crystal & space group & functional & result \\
\hline
NaPbMnO4 & Imma & r2SCAN+U & VB1–VB2 splitting in the spin channel of the VBM 0.74 eV \\
CaMgAg4Ga2 & R-3m & r²SCAN & 450 nm reflectance 52 %; 550 nm reflectance 67 %; 633 nm reflectance 72 %; 650 nm reflectance 72 % \\
monoclinic AlCu$_2$Ni$_4$ & P2$_1$/m, #11 & r²SCAN & formation energy per atom -0.2 eV per atom \\
orthorhombic Ga$_2$Cu$_3$Ba & Cmcm, #63 & r²SCAN & shortest Cu–Ga bond length 2.50 angstrom; shortest Ba–Cu bond length 3.25 angstrom \\
orthorhombic La$_4$SrBaO$_8$ & Pmc2$_1$, #26 & r²SCAN & O 2p orbital occupancy per atom 4.9; oxygen 2p band centre (filled states only, valence band top at zero) -1.17 eV \\
C2H18N18 & P-1 & r2SCAN+rVV10 & formation energy per atom 0.0 eV per atom \\
monoclinic Sc$_5$Se$_8$ & C2/m, #12 & r2SCAN+rVV10 & volume 24 Å^3/atom \\
monoclinic InAg$_2$S$_3$ & Cc, #9 & r²SCAN & density of states at the Fermi energy 0.57 per eV per atom \\